At the RPA@r2SCAN level, hexagonal Ta4SnC2Se (space group P-6m2) shows an E_form of -0.56 eV per atom.